Rh in place of one Al atom 1.1 Å below the Al-terminated Al3Ti(110) surface | rev-vdW-DF2 | Rh z-coordinate relative to the top atoms of the clean slab (positive towards vacuum) -1.26 Å | Rh displacement from the ideal lattice site 0.15 Å | shortest d(Rh–Al) 2.69 Å | shortest d(Rh–Ti) 2.76 Å | Rh Bader charge -1.96 e | largest shift in a host atom's position 0.16 Å